(0 1 0)-oriented monoclinic Ba6FO5 surface (#12), 11.6 Å slab by optB88-vdW → mean density of states in a window of roughly ±0.2 eV centred on EF 0.217 states/eV per atom
(10-10)-oriented hexagonal Au2CuMg3Y3 surface (#189), 13.0 Å slab by PBEsol → work function φ 3.31 eV
orthorhombic InNi4Pd2Sn (#38) by MACE-MPA-0 (machine-learned potential) → isotropic shear modulus μ (Hill approximation) 48.04 GPa, Young's modulus E in the Hill approximation 129.5 GPa, highest Γ-point phonon frequency of the simulation cell 217.7 cm^-1, enthalpy of mixing ΔH_mix from the P-6m2 end members Ni6InSn and Pd6InSn 25.73 meV/atom, Poisson's ratio (Voigt–Reuss–Hill average) 0.348, longitudinal sound speed in the polycrystalline material 4.546 km s⁻¹
tetragonal NpOS (#129) by PBEsol+U → largest on-site spin moment 2.800 μ_B
(0 1 0)-oriented monoclinic Ge2SeSnTe2 surface (#8), 4.2 Å slab by HSE06 → calculated direct gap Eg,dir 1.254 eV
orthorhombic GaMg3 (#59), Hg atom occupying a Ga lattice site, 1 of 8 replaced by PET-MAD-S 1.6 (machine-learned potential) → ΔE_sub -0.29 eV
monoclinic InO4Pd2 (#15), Ga atom occupying an In lattice site, 1 of 4 replaced by r²SCAN → a 7.909 angstrom, lattice constant b 10.09 angstrom, c-axis length 5.578 angstrom, average distance from the dopant site to its 8 nearest neighbors 2.261 angstrom, ΔV_atom/V_atom -1.302 %
(1 1 0)-oriented monoclinic AuBi2In6 surface (#10), 7.6 Å slab by LDA → work function φ 4.19 eV
Sc3NO3 (P21/m), F substituting for O (site 3 of 3), 1 in 12 by LDA (remark: doubtful: it includes the strain energy of another functional's geometry) → ΔE_sub 0.50 eV
cubic Ag5Sr (#216), neutral vacancy on the Ag sublattice (16-fold site), 24-atom supercell by N12 → mean density of states in a window of roughly ±0.4 eV centred on EF 0.383 states/eV per atom
MgRh4Al3 (P4/mmm) by optB88-vdW → mean density of states in a window of roughly ±0.4 eV centred on EF 0.183 states/eV per atom
rhombohedral Al2GaInS6 (#146) by WC (remark: doubtful: it includes the strain energy of another functional's geometry) → heat of formation -0.83 eV per atom
monoclinic Cu3InNi2Sn2 (#12) by r²SCAN (remark: doubtful: the cells may differ in a second way, such as a distortion that only some of them made, so their differences needn't come from the stated change) → mean density of states in a window of roughly ±0.4 eV centred on EF 0.312 states/eV per atom
monoclinic Fe7Ga2Sc3 (#12), neutral vacancy on the Sc sublattice (20-fold site), 36-atom supercell by r2SCAN+rVV10 → mean density of states in a window of roughly ±0.4 eV centred on EF 0.697 states/eV per atom, spin polarization around the Fermi energy -40.15 %, total magnetization of the cell 40.77 μ_B, largest on-site spin moment 2.551 μ_B
V2Mn3Al (P4/mmm) by PBEsol → second-order elastic constant C13 137.1 GPa, second-order elastic constant C33 359.6 GPa, second-order elastic constant C44 87.12 GPa, largest on-site spin moment 0.948 μ_B, Poisson's ratio (Voigt–Reuss–Hill average) 0.292, longitudinal sound speed in the polycrystalline material 7.107 km s⁻¹
Ta2NbRu (Fm-3m), (110) surface, 11.3 Å film by r²SCAN → nearest-neighbor distance averaged over all atoms 2.707 angstrom, slab thickness between the outermost nuclei 9.330 angstrom, minimum atomic pair distance r_min 2.653 angstrom
cubic calcium metasilicate perovskite (#221), Ce atom occupying a Ca lattice site, 1 of 8 replaced by PBEsol (remark: doubtful) → total magnetization of the cell 1.458 μ_B, largest on-site spin moment 1.187 μ_B
cubic GaSc2Zn (#225) by r²SCAN → a 6.665 angstrom, density 5.048 g/cm³, nearest-neighbor distance averaged over all atoms 2.886 angstrom, Zn–neighbour distance averaged over the 8 closest atoms 2.886 angstrom
rhombohedral IrO12Y6 (#148), Hf atom occupying an Y lattice site, 1 of 12 replaced by vdW-DF-cx → total magnetization of the cell 5 μ_B, largest on-site spin moment 1.358 μ_B
(0 1 0)-oriented monoclinic BeCs2O2 surface (#12), 8.8 Å slab by SG4 → ionisation energy 2.80 eV
(0 1 0)-oriented monoclinic In3ScSe6Y2 surface (#12), 18.0 Å slab by HISS → calculated direct gap Eg,dir 1.691 eV
orthorhombic Ca3SSi (#74) by r²SCAN → θD^el 317.4 K
W2Mo9 (C2/m), (001) surface, 10.9 Å film by EAM (force field) → E_surf 2.67 J/m2
hexagonal AsAuC2Ti4 (#187), Cu atom occupying an Au lattice site, 1 of 4 replaced by r2SCAN+SOC → mean density of states in a window of roughly ±0.4 eV centred on EF 0.610 states/eV per atom
Sc2ZrAl6 (P6/mmm), (10-10) surface, 19.9 Å film by r²SCAN → work function φ 4.36 eV
(1 0 0)-oriented monoclinic Pt6Rh2Ru surface (#12), 8.2 Å slab by r²SCAN → nearest-neighbor distance averaged over all atoms 2.639 angstrom, slab thickness between the outermost nuclei 6.685 angstrom, minimum atomic pair distance r_min 2.571 angstrom
tetragonal CuPd3Zn2 (#123), neutral Zn-on-Pd antisite (next to 4 Cu, 6 Pd and 4 Zn), 24-atom supercell by r2SCAN-L → mean density of states in a window of roughly ±0.4 eV centred on EF 0.331 states/eV per atom
trigonal Al5As5GaSb (#156) by HSE06 → calculated widest band gap in the vicinity of the Fermi level 1.005 eV, calculated HOMO-LUMO gap 1.005 eV
tetragonal Nb2SbTi (#131) by r²SCAN → mean density of states in a window of roughly ±0.4 eV centred on EF 1.013 states/eV per atom
Y6AuAg5 (P2/m) by HSE06 → mean density of states in a window of roughly ±0.4 eV centred on EF 0.546 states/eV per atom
(1 0 0)-oriented orthorhombic Au3Cu2Pd3 surface (#71), 7.8 Å slab by HSE06 → mean density of states in a window of roughly ±0.2 eV centred on EF 0.281 states/eV per atom
(0 1 0)-oriented monoclinic S5SeSr6 surface (#12), 6.4 Å slab by HSE06 → calculated Eg 2.12 eV